DFT results

formula, space group, method, result
CaIr3Sn7, R-3c, DFT-r2SCAN, EFG Vzz (Ca) 1.20 ×10²¹ V/m²; EFG asymmetry (Ca) 0.00; modulus of the calcium nuclear quadrupole coupling e²Qq/h 1.18 MHz; highest-frequency Ca NQR line 0.253 MHz
orthorhombic Al1 F6 Mn1 Tl1, No. 74, r2SCAN+U, EFG Vzz (Tl) -4.75 ×10²¹ V/m²; EFG asymmetry (Tl) 0.33; EFG Vzz (Mn) 3.20 ×10²¹ V/m²; EFG asymmetry (Mn) 0.50; modulus of the manganese nuclear quadrupole coupling e²Qq/h 25.5 MHz; highest-frequency Mn NQR line 7.32 MHz